Simulation summary

the reaction C2* → 2 C* on Co/Si-terminated CoSi2(110); rev-vdW-DF2 (remark: the surface itself rearranges); C-C distance in the transition state (breaking bond) 2.17 Å; magnitude of the transition state's imaginary frequency (rigid slab) 47 cm-1; net Bader charge on the adsorbate in the transition state -3.24 e; zero-point correction to the forward barrier -0.06 eV
amorphous InGaZnO4, In atom (bonded to 6 O; 3.10 Å from the defect) at interstitial H (charge +1; as a hydroxyl; nearest metals Zn at 2.5 Å, Zn at 2.5 Å, In at 2.6 Å, In at 2.8 Å and In at 3.1 Å); HSE06 on r2SCAN geometries (remark: such values missed their lab check, which had only other elements; a learned potential made the glass; includes a lasting rearrangement of the glass); quadrupole coupling C_Q of ¹¹⁵In -95 MHz
an extra Al atom in amorphous SiOₓ with x = 1.5, charge +1, mean over cells; PBEsol on r2SCAN geometries (remark: not checked against measurements; the glass is a bond-switching model); barrier to migrate 10 Å from its lowest site 1.72 eV
non-crystalline In–Ga–Zn oxide with [In]:[Ga]:[Zn] = 1:2:1, Ga atom (with a share of the trapped electrons; neighbours O at 1.84, 1.84 and 1.89 Å; nearest metal In at 2.59 Å; 1.61 Å from the defect) at an O vacancy (charge 0; the missing O was bonded to 1 In, 1 Ga and 1 Zn; nearest metals Ga at 1.6 Å, Zn at 1.8 Å, In at 2.0 Å, Zn at 3.4 Å and Ga at 3.5 Å); LAK on r2SCAN geometries (remark: such values missed their lab check; a learned potential made the glass); quadrupole coupling C_Q of ⁷¹Ga 11.5 MHz; field-gradient asymmetry η 0.66
H atom transfer from adsorbed CHNH to the Si-terminated TaSi$_2$(10$\bar{1}$2) surface, leaving HCN*; rev-vdW-DF2 (remark: not checked against measurements); reaction energy (each species adsorbed separately) -0.06 eV
H2S adsorbed on β-Si3N4(0001) with 6.0 F and 6.0 NH per nm², coverage 0.67 per nm², intact; RPA+rSE@PBEsol//r2SCAN+rVV10 (remark: not checked against measurements); adsorption energy (negative if bound) -0.28 eV
reaction Mo((CH3)3CN)2(N(CH3)2)2(g) + 16/3 O3(g) → Mo(s) + 12 CO(g) + 15 H2(g) + 4 NO(g); r2SCAN+rVV10//rev-vdW-DF2 (remark: this method missed its lab check, putting depositions too far uphill); electronic reaction energy -6.69 eV; reaction free energy with each gas at 1 bar (200 °C) -26.70 eV; reaction free energy with each gas at 1 bar (300 °C) -30.12 eV; reaction free energy with each gas at 1 bar (400 °C) -33.55 eV
the gas-phase reaction WCl5(py) → WCl5 + pyridine, py: pyridine; PBE0-D3(BJ); W-N distance to the leaving ligand in the reactant 2.268 Å; total Wiberg-Mayer bond order to the leaving ligand 0.38; relaxed force constant of the bond that breaks 125 N/m; Bader charge on the leaving ligand in the reactant 0.14 e; electronic dissociation energy to unrelaxed fragments 184 kJ/mol
reaction Ru(CH2CHCH2)2(cod)(g) + 28 O3(g) → Ru(s) + 14 CO2(g) + 11 H2(g) + 28 O2(g), cod: 1,5-cyclooctadiene; rev-vdW-DF2 (remark: this method missed its lab check, putting depositions too far uphill); electronic reaction energy -91.49 eV; reaction free energy with each gas at 1 bar (200 °C) -108.81 eV; reaction free energy with each gas at 1 bar (300 °C) -112.11 eV; reaction free energy with each gas at 1 bar (400 °C) -115.37 eV
non-crystalline In–Ga–Zn oxide with [In]:[Ga]:[Zn] = 4:2:3, O atom (bonded to 3 In and 1 Zn; 3.80 Å from the defect) at interstitial H (charge -1; as a hydroxyl; nearest metals Zn at 2.5 Å, In at 2.5 Å, In at 2.5 Å, In at 2.7 Å and Zn at 2.9 Å); DFT-r2SCAN (remark: such values missed their lab check; a learned potential made the glass; it may ionize in a larger cell; metals trap two of the electrons, and in HSE06 such forms are almost never as stable as charge +1); quadrupole coupling C_Q of ¹⁷O 2.68 MHz; field-gradient asymmetry η 0.58
alpha-aluminium oxide (space group R$\bar{3}$c, No. 167), point defect Cu$_\text{Al}$, most stable geometry for each charge state; DD-r2SCAN (remark: the supercell may bias an open shell's anisotropy; not checked against measurements); slope of the formation energy with tensile biaxial strain in the (001) plane (charge 0) -53 meV/%; slope of the formation energy with tensile strain under uniaxial stress along [100] (charge 0) -19 meV/%
monoclinic (P21/c) ZrO2 with La on 12.5% of the cation sites and compensating vacancies on 3.12% of the O sites, with the dopants filling adjacent cation planes in turn, normal to the polar phase's c axis, stress-free, Zr28La4O62 cell; r2SCAN+rVV10 (remark: not checked against measurements); shortest edge of the pseudocubic cell 5.182 Å; middle edge of the pseudocubic cell 5.272 Å; longest edge of the pseudocubic cell 5.344 Å
gas-phase reaction AlH2(OH) → AlH + H2O; transition-state theory on PBE0-D3(BJ) (remark: not checked against measurements); log10 of the high-pressure rate constant in s⁻¹ (200 °C) -18.8; log10 of the high-pressure rate constant in s⁻¹ (300 °C) -13.1; log10 of the high-pressure rate constant in s⁻¹ (400 °C) -9.1
amorphous TiO$_2$ with 4.1 OH/nm², reaction O-[C3H9Si]* + MoO2Cl2 → O-MoOCl2(O[C3H9Si])* at a full inhibitor layer of (dimethylamino)trimethylsilane (bound by SiMe3(NMe2) + H* → SiC3H9* + C2H7N; 3.4 per nm²), less one molecule per cell,, 1.46 nm² surface unit cell, gas-phase pressure of 10 Pa; transition-state theory on optB88-vdW//r2SCAN+rVV10 (remark: not checked against measurements; one patch of a glass that a learned potential made; the product can fall back, so it assumes a further step that takes 1 s; with estimated vibrations); log10 of the net rate per site in s⁻¹, ignoring competing reactions (250 °C) -8.4; log10 of the net rate per site in s⁻¹, ignoring competing reactions (400 °C) -8.4; log10 of the net rate per site in s⁻¹, ignoring competing reactions (550 °C) -9.5
gaseous SiMe2I⁺, singlet, cation of: iododimethylsilicon; ωB97X-D3(BJ); Si-C distance (center to ligand) 1.825 Å; Si-I distance 2.317 Å; C-Si-C angle 121 degrees; smallest C-Si-I angle 119 degrees; largest C-Si-I angle 120 degrees
Mn on Mo's site beside a vacancy of Se in free-standing monolayer 2H-MoSe2; DFT-HSE06 (remark: not checked against measurements); binding energy (positive if they attract) (between neutral defects) 1.24 eV
a shorted capacitor of polar (Pca21) Hf0.5Zr0.5O2 (001) between Mo(110) electrodes, 8 cation planes thick, ordered alloy, bcc Mo strained to fit the film, abrupt single-domain model, polarization counted from cubic fluorite, with 1/2 N added for each outermost cation at its top interface, polarized away from the top interface, planes counted from the interface that the polarization points away from; r2SCAN+rVV10 (remark: not checked against measurements); density of states at the Fermi level in cation plane 1 0.059 per eV per cation; density of states at the Fermi level in cation plane 2 0.0043 per eV per cation; density of states at the Fermi level in cation plane 3 0.00022 per eV per cation; density of states at the Fermi level in cation plane 4 1.9e-05 per eV per cation; density of states at the Fermi level in cation plane 5 4.5e-05 per eV per cation; density of states at the Fermi level in cation plane 6 0.00071 per eV per cation
Si(100)-(2×1), with one H on each dimer atom, etch step (*Si)2SiCl2 + Cl(g) → (*Si)SiCl3 + *Si• (Cl• breaking the Si-Si back bond; once the site has reacted with 1 HCl), 1.18 nm² cell; r2SCAN+rVV10 (remark: the radical is already chemically bound; without the halogen atom's spin-orbit coupling); zero-point correction to the adsorption energy before reaction 0.01 eV
V_O in a-Ga-Zn-O (Ga:Zn = 2:1), 168-atom cell, configuration 6, Fermi energy at the conduction band edge, ½O$_2$ reference; HISS (remark: a learned potential made the glass; not checked against measurements; corrected for the glass's own relaxation); formation energy at the most stable site (charge 0) 2.94 eV
gas-phase dissociative electron attachment e⁻ + GeMe3(NEt2) → GeMe2(NEt2)⁻ + CH3; B2GP-PLYP-D3(BJ)//ωB97X-D3(BJ) (remark: not checked against measurements); thermochemical threshold energy at 0 K 1.96 eV
gas-phase ion-pair formation e⁻ + ZnMe2(NCMe) → ZnMe(NCMe)⁺ + CH3⁻ + e⁻, NCMe: acetonitrile; ωB97M-V//ωB97X-D3(BJ) (remark: not checked against measurements); thermochemical threshold energy at 0 K 7.88 eV
amorphous oxide of indium, gallium and zinc, metal atomic ratio 2:3:1; DFT-HSE06 (remark: a learned potential made the glass; this method's gaps are too narrow, to judge by measurements; larger cells give narrower gaps); calculated gap with tail states 2.67 eV
Re_W defect in freestanding single-layer 2H-WSe$_2$ at −2% biaxial strain; rev-vdW-DF2 (remark: such values missed their lab check); transition level above valence band (+1/0) 0.98 eV; transition level below conduction band (+1/0) 0.57 eV; transition level relative to the vacuum level (+1/0) -4.26 eV; transition level above valence band (0/-1) 1.59 eV; transition level below conduction band (0/-1) -0.05 eV; transition level relative to the vacuum level (0/-1) -3.64 eV
an isolated pair of neutral He and Ru atoms, lowest electronic state found, head-on collision, by centre-of-mass energy; scalar-relativistic PBE0 (remark: not checked against measurements); distance of closest approach (at 1000 eV) 0.2678 Å; distance of closest approach (at 3000 eV) 0.1505 Å
reaction [HfF$_5$(OH)]²⁻ + HF ⇌ [HfF$_6$]²⁻ + H$_2$O in aqueous solution; PBE0-D3(BJ)/SMD//B3LYP-D4 with 12 explicit outer waters (remark: not checked against measurements, and ωB97M-V/SMD's mean absolute error on binding constants is 1.8 log units); log10 of the equilibrium constant at 25 °C 6.2
reaction As(OH)$_3$(g) + e⁻ → As(OH)$_2$(g) + OH⁻(g); r2SCAN-D4//ωB97X-D3(BJ) (remark: not checked against measurements); thermochemical threshold energy at 0 K 2.17 eV
interstitial F in amorphous In-Ga oxide (In:Ga = 1:5), at a site where it rests at charge -1 as a fluoride ion, with F bonded to Ga at 1.95 Å, In at 2.28 Å, Fermi level at the conduction band minimum, against ½F2; HSE06 (relaxed in HSE06) (remark: a learned potential made the glass; not checked against measurements; one site in one model); formation energy (charge -1) -3.62 eV
amorphous In-Ga-O with In:Ga = 1:1, O atom (bonded to 3 In and 1 Ga; 3.08 Å from the defect) at an O vacancy (charge 0; the missing O was bonded to 3 In; nearest metals In at 1.8 Å, In at 2.0 Å, In at 2.0 Å, Ga at 3.2 Å and In at 3.6 Å); LAK on r2SCAN geometries (remark: such values missed their lab check; a learned potential made the glass; the sign means little, as η is near 1); quadrupole coupling C_Q of ¹⁷O -1.38 MHz
orthorhombic Ba$_2$Bi$_3$ (space group Immm, No. 71), structure optimized with r2SCAN, axes chosen so that c > b > a; LAK + Boltzmann transport with a constant mean free path (remark: the same calculation in r2SCAN missed its lab check; without dispersion, so weakly bound layers or chains may lie too far apart; so anisotropic that a polycrystal's value can lie far from the mean); apparent carrier density from the size of the mean Hall coefficient at 295 K 0.468 ×10²² cm⁻³; Hall mobility at 295 K per nm of mean free path 5.00 cm²/(V s)
SiO$_2$ film on the Si(110) substrate in model 2, Si atom (bonded to 3 O at 1.61 to 1.65 Å and 1 Si at 2.35 Å; 1.1 Å into the amorphous SiO2 from the interface) in a stack; DFT-HSE06 (remark: one small model of the interface); intrinsic-atomic-orbital (IAO) charge of Si (ground state) 1.47 e
the reaction ScCp2Cl* + AlCl2* → ScCp2* + AlCl3* on Al/Sc-terminated Al3Sc(111); RPBE//rev-vdW-DF2 (remark: the top lies below the separated reactants or products); activation barrier from the separately adsorbed reactants 0.67 eV
m-hafnium dioxide, point defect Rh$_\text{Hf}$, spin magnetic moments of 0 and 1 μB in charge states -1 and -2, respectively; HISS + one-dimensional multiphonon theory with HSE06 coupling (remark: the carrier changes its orbital on the way; from an extrapolated curve; such values missed their lab check badly, and real capture can be far faster); direct multiphonon capture cross-section at 300 K (electron capture at charge -1) 1.2e-17 cm²